{"formula": "Ba5Zn2(BO3)4F2", "sg": "C2/c, monoclinic", "case": "holes", "xc": "r2SCAN + SOC", "remark": "The holes are so heavy that they may hop rather than move in bands, which the calculation assumes", "Seebeck coefficient at 300 K (doping 1e+18 per cm³) [μV/K]": 714, "Seebeck coefficient at 300 K (doping 1e+19 per cm³) [μV/K]": 515, "Seebeck coefficient at 300 K (doping 1e+20 per cm³) [μV/K]": 317, "Seebeck coefficient at 300 K (doping 1e+21 per cm³) [μV/K]": 114}
{"formula": "Sr5As2P6", "sg": "C2/m, monoclinic", "xc": "HSE06 + SOC", "undoped conductivity over relaxation time (best conducting, 900 K) [×10¹⁸ per Ω m s]": 0.00033, "undoped conductivity over relaxation time (second, 900 K) [×10¹⁸ per Ω m s]": 0.00026, "undoped conductivity over relaxation time (third, 900 K) [×10¹⁸ per Ω m s]": 0.00017}
{"formula": "Al5Sb3Te3", "sg": "Pmm2, orthorhombic", "case": "at a temperature of 600 K", "xc": "r2SCAN+rVV10", "cubic forces at classical thermal displacements percent of harmonic": 25, "four phonon percent of heat carrying phonons scattering": 29, "tunnelling percent of conductivity": 3}
{"formula": "Pm2O3", "sg": "P-3m1", "xc": "r²SCAN", "remark": "without LO-TO splitting", "highest zone-center phonon frequency [cm-1]": 474}
{"formula": "Ti4N5", "sg": "I4/m, tetragonal", "xc": "r²SCAN", "plasma energy [eV]": 3.6, "root mean square Fermi speed [×10⁶ m/s]": 0.47, "states of both spins at Fermi level [per eV per atom]": 0.22, "electron phonon coupling lambda": 1.01, "transport electron phonon coupling": 1.06, "phonon energy below which half of the transport coupling lies [meV]": 18}
{"formula": "Gd2W3O12", "sg": "Pbcn", "xc": "r²SCAN", "mean phonon frequency (Gd) [cm-1]": 134, "mean phonon frequency (W) [cm-1]": 201, "mean phonon frequency (O) [cm-1]": 430}
{"formula": "Ba3MgRuIrO9", "sg": "P-3m1, trigonal", "case": "O 1s core level, reference: IrO2, in space group 136", "xc": "r²SCAN", "binding energy from the valence band top [eV]": 528.71, "binding energy shift [eV]": -1.29, "initial state part of the shift [eV]": -1.58, "screening part of the shift [eV]": 0.29}
{"formula": "TmRuGa3", "sg": "Pm-3m, cubic", "xc": "r²SCAN", "superconducting gap without 4f moments [meV]": 0.016, "London penetration depth without 4f moments [nm]": 62, "coherence length without 4f moments [nm]": 5000, "Sommerfeld coefficient with phonon enhancement [mJ/(K² mol of formula units)]": 5.1, "states of both spins at Fermi level [per eV per atom]": 0.32, "plasma energy [eV]": 3.7}